DFT results

a single Ru adatom on Cu(111) with Zr in a quarter of its top layer by PBEsol (remark: not checked against measurements; the adatom is metastable, as it's lower once it enters or rearranges the surface; the added element's arrangement is assumed) => hopping diffusion barrier E_hop along the lowest-barrier direction 0.336 eV, exchange-mechanism migration barrier of the adatom at the surface 0.675 eV
wurtzite GaN with Sc on 8.33% of the cation sites, (0001) film at -1% biaxial strain, one quasi-random Ga44Sc4N48 cell, lowest unconstrained path found for polarization reversal in 48 formula units by r2SCAN (remark: not checked against measurements) => barrier height for polarization switching 108.0 meV per formula unit
amorphous SiO2 with 4.1 OH per nm², bis(tert-butylimido)bis(dimethylamido)molybdenum adsorbed on a full inhibitor layer of acetic acid (bound by AcOH + OH* → C2H3O2* + H2O; 3.4 per nm²), less one molecule per cell,, 1.45 nm² cell by transition-state theory on r²SCAN+rVV10 (remark: not checked against measurements; one patch of a glass that a learned potential made; the slab has a lower form; with estimated vibrations) => Arrhenius activation energy for molecular desorption (250 °C) 0.84 eV, log10 of the pre-exponential for desorption of the adsorbed molecule without reaction, in s⁻¹, at 250 °C 19.7, lg(k_des/s⁻¹), molecular desorption, T = 150 °C 9.7, lg(k_des/s⁻¹), molecular desorption, T = 250 °C 11.6, lg(k_des/s⁻¹), molecular desorption, T = 350 °C 12.9
adsorbate-free W(110), surface W atom (bonded to 10 W, and to W and Cl of the adsorbate; level with the adsorbate-free surface's top heavy atom; one of 2 alike) beside reacted WCl5 (split into Cl3W (on W) and 2 × Cl (on W)), at a coverage of 0.88/nm² by PBEsol ΔSCF on r²SCAN+rVV10 geometries (remark: its lab check passed, but had no case like this; other products may be lower) => tungsten 4f7/2 electron binding energy below the Fermi level after calibration against a single experimental peak 31.19 eV, W 4f7/2 binding energy shift relative to the substrate peak -0.21 eV
initially bare Si0.5Ge0.5(100), with buckled dimers (p(2×2)), after adsorbing 13.1 F per nm², reaction 1/2 F2(g) → F(surface), A = 1.23 nm² per surface cell by HSE06//r²SCAN+rVV10 (remark: r2SCAN+rVV10 missed its lab check on metals; a rebuilt layer, which a real surface needn't reach; one random arrangement of the alloy) => mean reaction energy between zero coverage and this coverage -4.27 eV, average reaction energy from 9.8 per nm² to this coverage -3.88 eV
wurtzite-type CoO(0001) surface with a bridging OH coverage of 5.7 nm⁻² (model of the native oxide of Co), reaction O-H* + Ru(EtCp)2 → O-Ru(EtCp)* + EtCpH (Ru(EtCp)2 = bis(ethylcyclopentadienyl)ruthenium) at a full inhibitor layer of acetylacetone (enol) (bound by Hacac + OH* → C5H7O2* + H2O; 2.8 per nm²), less one molecule per cell,, lateral cell area 1.40 nm², under 10 Pa of gas by transition-state theory on HSE06-D3(BJ)//r²SCAN+rVV10 (remark: not checked against measurements; an unconfirmed saddle; other bonds change too; with estimated vibrations) => log10 of the net rate per site in s⁻¹ at 150 °C, ignoring competing reactions -30.7, log10 of the net rate per site in s⁻¹ at 250 °C, ignoring competing reactions -25.0, log10 of the net rate per site in s⁻¹ at 350 °C, ignoring competing reactions -21.2
excess Ru atom in non-crystalline Y₂Si₂O₇, Fermi level at the middle of the band gap by DD-PBE0 on r²SCAN geometries (remark: not checked against measurements; a learned potential made the glass) => thermodynamically stable charge state 2 e
HfO₂(1̄11) (monoclinic, clean surface), ordered monolayer of the amine C12H27N (R-NH2 → RNH2*, R = dodecyl), grafting density 2.29 molecules/nm², 1 per simulation cell by r²SCAN+rVV10 on rev-vdW-DF2 geometries (remark: this kind of calculation missed its lab check; such changes were mostly too negative) => coating-induced vacuum level shift without band bending -1.72 eV
silyl-transfer reaction SiBr₄ + SiH₄ → SiH₃SiBr₃ + HBr in the gas phase by PBE0-D3(BJ)//ωB97X-D3(BJ) (remark: not checked against measurements) => ΔH‡(298 K) relative to separated reactants on the singlet surface 221.5 kJ mol⁻¹
vitreous Al₂SiO₅, reaction Si-O + NH3 → Si-NH2 + H-O of one molecule with one Si-O bond, at one 1.61 Å bond picked for a low transition state, with the attacked Si bonded to 4 O, and the leaving O to 1 Si and 1 Al at an angle of 122° to the bond, with the molecule beside it, before it reacts by r²SCAN+rVV10 (remark: a learned potential made the glass; other bonds change too) => net Bader charge of the silicon atom under attack 3.23 e, AIM charge on the departing oxygen atom -1.62 e, partial charge (Bader) on the molecule's N -1.40 e, Bader charge of the transferred hydrogen 0.46 e
Pca2_1 Hf₀.₅Zr₀.₅O₂(111) ferroelectric capacitor with Au(111) electrodes under short-circuit boundary conditions, idealized single-domain stack with sharp interfaces, ordered alloy film of 6 cation planes, its in-plane lattice imposed on cubic close-packed Au, polarization taken as the change from cubic fluorite by LDA on r²SCAN+rVV10 geometries (remark: not checked against measurements; the electrode is strained by up to 7.2%; an electrode reconstructed) => electric field in the film perpendicular to the interfaces (positive in the polarisation direction) -2.3 MV/cm
gas-phase oxidative addition Rh(C2H4)Cp + H2 → RhH2(C2H4)Cp by transition-state theory with Eckart tunneling on PW6B95-D3(BJ)//ωB97X-D3(BJ) (remark: the same calculation in ωB97M-V missed its lab check on rates; in ωB97M-V at 300 °C it's limited by collisions, so only an upper bound; overstated, as the saddle lies below the reactants; may be far slower at low pressure) => log₁₀[k∞(100 °C)/(cm³ molec⁻¹ s⁻¹)] -8.8, log₁₀[k∞(200 °C)/(cm³ molec⁻¹ s⁻¹)] -8.8, log₁₀[k∞(300 °C)/(cm³ molec⁻¹ s⁻¹)] -8.7, log₁₀[k∞(400 °C)/(cm³ molec⁻¹ s⁻¹)] -8.8
clean platinum (111) surface, reaction [C6H7N]* + Ru(tmm)(CO)3 → [C6H7N]Ru(tmm)(CO)2* + CO (Ru(tmm)(CO)3 = tricarbonyl(trimethylenemethane)ruthenium) at a full inhibitor layer of aniline (bound by aniline → aniline*; 1.8 per nm²), lateral cell area 1.67 nm², under 10 Pa of gas by transition-state theory on optB88-vdW//r²SCAN+rVV10 (remark: not checked against measurements; a spectator ligand has slipped on or left its metal; an unconfirmed saddle; with estimated vibrations) => Arrhenius activation energy referenced to the adsorbed state at 250 °C 0.69 eV, log10 of the first-order rate constant for reaction of the adsorbed species, in s⁻¹, at 250 °C 6.6, decadic logarithm of the reverse reaction rate constant, k in s⁻¹, at 250 °C -1.7, log10 of the forward turnover frequency in s⁻¹ at 250 °C, neglecting the reverse reaction -0.3
HfZrO4 [Pc], La on Hf's site next to interstitial H, polar orthorhombic phase, Hf and Zr in alternate (001) planes, charge 0, C1 symmetry, local vibrational mode: the 2nd highest of 2, a bend or wag of H across its bond to O by HSE06 at r²SCAN's lattice => ω_harm 976 1/cm
cubic zinc-blende Ga₀.₇₅Sc₀.₂₅N with 12.5% of the cations substituted by La, σ = 0, single SQS configuration, Ga₃₀Sc₁₂La₆N₄₈ by PBEsol (remark: not checked against measurements) => lattice constant a 4.706 Å
bare amorphous InGaZnO4, Cl atom (in Cl2HSi; bonded to Si, and to Zn of the surface) of reacted SiHCl3 (split into Cl2HSi (on O and Zn) and Cl (on Ga)), coverage 0.86 per nm² by r²SCAN+rVV10 (remark: one small patch, and a learned potential made the glass; other products may be lower) => interatomic distance between bonded Cl and Si atoms 2.16 Å, adsorbate–substrate bond distance d(Cl–Zn) 2.42 Å, vertical distance above the highest heavy atom of the adsorbate-free surface 0.5 Å
isolated neutral Cu–Nb diatomic system, lowest-energy electronic solution found, vs. two non-interacting atoms by scalar-relativistic LDA (remark: not checked against measurements) => pair potential V(r) at r = 0.7 Å 550.2 eV, pair potential V(r) at r = 0.8 Å 312.2 eV, pair potential V(r) at r = 0.9 Å 185.4 eV, pair potential V(r) at r = 1 Å 113.1 eV, pair potential V(r) at r = 1.1 Å 69.49 eV, pair potential V(r) at r = 1.2 Å 42.40 eV
isolated neutral H–N diatomic system, minimum-energy electronic state among those found by scalar-relativistic r²SCAN => energy separation of the two lowest-lying electronic configurations found at an internuclear distance of 0.05 Å 0.56 eV
amorphous-phase In₂O₃, O atom (bonded to 4 In; 2.68 Å from the defect) at an O vacancy holding two H (charge 0; as two H on metals; the missing O was bonded to 4 In; nearest metals In at 2.0 Å, In at 2.1 Å, In at 2.9 Å, In at 3.2 Å and In at 3.6 Å) by LAK on r²SCAN geometries (remark: such values missed their lab check; a learned potential made the glass; the structure isn't a minimum in HSE06) => ¹⁷O quadrupole coupling constant (C_Q) -2.06 MHz
bare, unpassivated (110) RuAl, C atom (bonded to H, N and C, and to Al and Ru of the surface) of intact adsorbed pyridine, at a coverage of 1.00/nm² by r²SCAN on r²SCAN+rVV10 geometries => atoms-in-molecules (AIM) charge on C in the ground state 0.14 e, final-state Bader charge of C, including the core-hole charge -0.85 e, core-hole-induced increase in the adsorbate's Bader electron count (overestimates CT) 0.90
electron ionization of gaseous FeF₂(CO)₂ with neutral loss of FeF₂(CO) to leave CO⁺ and 2 free electrons by r²SCAN-D4//ωB97X-D3(BJ) (remark: not checked against measurements) => thermochemical reaction threshold ΔE(0 K) 14.56 eV
adsorbed Al atom on the mixed Al–Li termination of L1_2-ordered Al₃Li(111), outermost atoms shifted to the lowest-energy configuration found without enlarging the as-cut cell by r2SCAN (remark: not checked against measurements; its lowest form is Al on Li's site plus Li adatom; this form of the face wouldn't be stable in equilibrium) => effective formation energy at 300 °C relative to the stoichiometric bulk crystal 0.39 eV
initially bare monoclinic ZrO₂ (1̄11) surface at a HCl coverage of 1.5 nm⁻², A = 1.33 nm² per surface cell by r²SCAN+rVV10 => pre-modification mean Bader charge of surface O that becomes bonded to 1 added H -1.21 e, final-state mean Bader charge of surface oxygen bonded to 1 added H -1.28 e, dbb(O–Zr), mean over intact back bonds, before modification, surface O bonded to 1 added H 1.979 Å, dbb(O–Zr), mean over intact back bonds, after modification, surface O bonded to 1 added H 2.186 Å
defective monoclinic ZrO₂ (P21/c) containing non-charge-compensated O vacancies, 4.69% of O sites, Zr₃₂O₆₁ cell at its equilibrium lattice parameters by r²SCAN+rVV10 (remark: not checked against measurements) => pseudocubic lattice parameter, shortest axis 5.119 Å, intermediate pseudo-cubic cell parameter 5.237 Å, pseudocubic long-axis length 5.261 Å
electron-impact dissociative attachment of MnOBr gas forming MnO and Br⁻ by PBE0-D3(BJ)//ωB97X-D3(BJ) (remark: not checked against measurements) => thermochemical reaction threshold ΔE(0 K) -0.12 eV
pentatitanium trisilicide [P6₃/mcm], tantalum on the titanium site, lowest-energy inequivalent site by r2SCAN => μ(Ta) 0.0 μ_B, defect relaxation volume -0.1 Å3, minimum Ta-Si distance 2.58 Å, minimum Ta-Ti distance 3.12 Å
cobalt monosilicide [P2₁3], free-standing [100] nanowire (d = 0.43 nm), 6 atoms per unit cell, composition Co₃Si₃ by RPBE on rescaled r²SCAN geometries (remark: this method missed its lab check on elements' work functions; partly reconstructed from the ideal cut) => work function 4.51 eV
rhodium silicide [Pnma], boron on the silicon site by r2SCAN => relaxation volume V_rel calculated with a supercell of 192 lattice sites -6.3 Å3, distance from the point-defect atom to the closest rhodium atom 2.30 Å, QTAIM charge of the B defect atom -0.03 e
amorphous gallium-zinc oxide (2:1 Ga:Zn), Ga atom (with a share of the trapped electrons; neighbours O at 1.88, 1.90 and 1.95 Å; nearest metal Ga at 2.40 Å; 2.98 Å from the defect) at an O vacancy holding one H (charge -1; as H on metal; the missing O was bonded to 3 Ga; nearest metals Ga at 1.9 Å, Ga at 1.9 Å, Ga at 2.3 Å, Zn at 3.2 Å and Ga at 3.3 Å) by HSE06 on r²SCAN geometries (remark: such values missed their lab check; a learned potential made the glass; metals trap two of the electrons, and in HSE06 such forms are almost never as stable as charge +1) => quadrupole interaction constant C_Q of the ⁷¹Ga nucleus 22.3 MHz, EFG asymmetry parameter η 0.48
ZnMe2 adsorbed on amorphous Al2O3 with 7.2 OH per nm², adsorbed without dissociation, 0.90/nm² by ωB97M-V//r²SCAN+rVV10 (remark: not checked against measurements; one small patch, and a learned potential made the glass; the surface is metastable, as it has a lower form) => binding energy to the surface (negative if bound) -0.91 eV
HfSiO4 [I41/amd], vacancy of O next to interstitial H, charge 0, spin 1/2, about Cs symmetry, nucleus: Hf with 7 O at 2.12 to 2.25 Å, with the most spin by HSE06 (remark: hardly checked against measurements for such a metal; this charge is never the stable one; the orbital term is left out, and may be large; the isotropic part lacks core polarization) => isotropic hyperfine coupling constant of ¹⁷⁷Hf 66.0 MHz, b(¹⁷⁷Hf) in A∥ = a + 2b 9.85 MHz
bare Ru(0001), trichloro(cyclopentadienyl)hafnium adsorbed on a full inhibitor layer of acetic acid (bound by AcOH → C2H3O2* + ½ H2; 7.6 per nm²), less one molecule per cell,, 1.57 nm² cell, gas at 10 Pa by transition-state theory on optB88-vdW//r²SCAN+rVV10 (remark: not checked against measurements; with estimated vibrations) => log10(equilibrium coverage) of the molecularly adsorbed species at 250 °C, as a fraction of sites and with reactions neglected -9.3